Crystal, Space group, Functional, Result
Nb5W3, P4/mmm, DFT (r2SCAN), mean Bader charge (Nb) 0.46 e; mean Bader charge (W) -0.76 e
MgAu8Sn2, #71, DFT (r2SCAN), mean Bader charge (Mg) 1.66 e; mean Bader charge (Au) -0.41 e; mean Bader charge (Sn) 0.80 e
Fe3Ir, #194, DFT (r2SCAN), resistivity times mean free path along worst axis 14.3 ×10⁻¹⁶ Ω m²
Co2HfIn, #123, DFT (r2SCAN), mean Bader charge (Co) -0.77 e; mean Bader charge (Hf) 1.43 e; mean Bader charge (In) 0.11 e
LaY2As3, #71, r²SCAN+rVV10, interband ε2 (3 eV) 9.3; interband ε2 (5 eV) 9.1
LaPd4Ga6, #187, DFT (r2SCAN), bulk modulus 119 GPa
LaRhAl5, #123, DFT (r2SCAN), states at the Fermi level per eV per atom of its element (La 5d) 0.38; states at the Fermi level per eV per atom of its element (La 4f) 0.071; states at the Fermi level per eV per atom of its element (Rh 4d) 0.21; states at the Fermi level per eV per atom of its element (Al 3p) 0.19
MgCuAg, #129, DFT (r2SCAN), mean Bader basin volume (Mg) 6.0 Å³; mean Bader basin volume (Cu) 18.4 Å³; mean Bader basin volume (Ag) 23.0 Å³